Simulation summary

We ran HSE06@PBE on WMoSSe3 (P3m1, trigonal) (+1.5% (0001) biaxial strain) and found that its calculated smallest valence-to-conduction band gap at the same k-point is 1.620 eV.
When In4GaSb3N2 (Imm2, orthorhombic) is calculated with PBE, the calculated E_gap is 0.00 eV.